Computed values

Within r2SCAN+rVV10, the reaction NH3(g) → NH2* + H* (dissociative adsorption) at the two atoms of one dimer (bare Ge and bare Ge) on 2×1-reconstructed Si(001), otherwise H-terminated (2.36 nm² simulation cell) is found to have a d(N-Ge) of the new bond, product of 1.86 Å and a d(H-Ge) of the new bond, product of 1.54 Å.